Simulation summary

At the rev-vdW-DF2 level, Pd_Si in PtSi(011) (Si termination, depth 5.1 Å) (axes b < a < c) shows a Δz of Pd from the topmost clean-surface atoms (positive outward) of -5.09 Å, an off-center displacement of Pd of 0.18 Å, a shortest d(Pd–Si) of 2.52 Å, a shortest d(Pd–Pt) of 2.66 Å, an atoms-in-molecules (AIM) charge of palladium of -0.26 e and a max. host atom displacement of 0.33 Å. At the binary-encounter-Bethe (BEB) theory on G0W0 levels//ωB97X-D3(BJ) level, gaseous Mo(PhEt)(CO) (name: carbonyl(ethylbenzene)molybdenum) (remark: not checked against measurements) shows an electron-impact TICS at 8 eV of 1.16 Å², an electron-impact TICS at 10 eV of 2.79 Å², an electron-impact TICS at 12 eV of 4.63 Å², an electron-impact TICS at 15 eV of 8.18 Å², an electron-impact TICS at 20 eV of 14.8 Å² and an electron-impact TICS at 30 eV of 23.8 Å². At the ωB97M-V/C-PCM//B3LYP-D4 level, the aqueous cleavage of the Si-B bond of SiF3-BH3⁻ (a cluster model of boron-doped silicon) by HF (3 further explicit waters, etchant at 1 mol/L, associative path) (remark: this method missed its lab check) shows a free energy of the pre-reaction complex with respect to the isolated reactants at 25 °C of 35.9 kJ mol⁻¹, a Gibbs free energy at 25 °C of adduct intermediate Int1 referenced to the infinitely separated reactants of 90.1 kJ mol⁻¹, a Gibbs energy ΔG of transition state 2 (transfer of hydrogen) relative to the infinitely separated reactants at 25 °C of 124.9 kJ mol⁻¹, a ΔG(IM2) relative to isolated reactants (adduct, T = 25 °C) of -5.5 kJ mol⁻¹, a Gibbs free energy of TS3 (Si-B bond cleavage) relative to the separated reactants at 25 °C of 21.3 kJ mol⁻¹ and a Gibbs free energy change from the separated reactants to the product complex at 25 °C of -43.0 kJ mol⁻¹. At the rev-vdW-DF2 level, CCHCCH(O)CH₂CH₂CC* dissociation into CCCH₂CH₂CH(C)O* and CHC* on Ir(100) (remark: this method missed its lab check) shows a barrier height from the adsorbed reactant to the transition state of 1.43 eV.